DFT results

Task: estimate the CCSD(T)//ωB97X-D3(BJ) result for the gas-phase abstraction GaF3 + CH3 → GaF2 + CH3F.
Answer: heat of reaction ΔH at 298 K 65.3 kJ/mol

Q: What does ωB97M-V//PBE0-D3(BJ) give for the gas-phase reaction SiI(CH3)3 → C2H6 + SiICH3 (remark: not checked against measurements)?
A: The ΔH_rxn at 298 K is 239.3 kJ/mol.

Task: estimate the PBE0-D3(BJ) result for the gas-phase reaction CH3CH2OH → CH3CHOH + H (remark: not checked against measurements).
Answer: ΔH_rxn at 298 K 375.9 kJ/mol and ΔS_rxn (298 K, 1 bar) 126 J/(mol K)

Q: What does ωB97M-V//PBE0-D3(BJ) in PySCF give for the gas-phase reaction SiBr3N(CH3)2 → SiBr3NCH3 + CH3?
A: The ΔH_rxn at 298 K is 364.5 kJ/mol.